{"compound": "Me-amd* + CH₃CH₂OH* → HMe-amd* + CH₃CH₂O* on the Rh(111) surface", "system": "HMe-amd: N,N'-dimethylacetamidine, Me-amd: N,N'-dimethylacetamidinate", "method": "rev-vdW-DF2", "remark": "not checked against measurements", "reaction energy for separately adsorbed reactants and products [eV]": -0.19}
{"compound": "Σ35 (513)[11-2] symmetric tilt grain boundary in rock-salt ZrN", "method": "DFT (PBEsol)", "remark": "not checked against measurements", "work of separation into two free surfaces [J/m²]": 2.89}
{"compound": "gas-phase ion-pair formation e⁻ + MoCl5(NHtBu) → MoCl5⁻ + NHtBu⁺ (rearranged) + e⁻", "method": "PBE0-D3(BJ)//ωB97X-D3(BJ)", "remark": "not checked against measurements; the neutral has a lower form", "thermochemical onset at 0 K [eV]": 2.20}
{"compound": "loss of one H atom from adsorbed Ti(C₂H₅)(CH₃)Cl₂ to the surface, forming Ti(C₂H₄)(CH₃)Cl₂* and H*, on Al-terminated Al₃Ti(110)", "method": "RPBE//rev-vdW-DF2", "remark": "this method puts whole depositions too far uphill", "reaction energy for separately adsorbed reactants and products [eV]": 0.50}